DFT results

Task: estimate the r2SCAN meta-GGA result for NiPt9Al2 (P4/mmm).
Answer: volume per atom 14.6 Å3/atom

Q: What does r2SCAN meta-GGA give for CaZnAl2 (Cmcm)?
A: The volume per atom is 20.3 Å3/atom.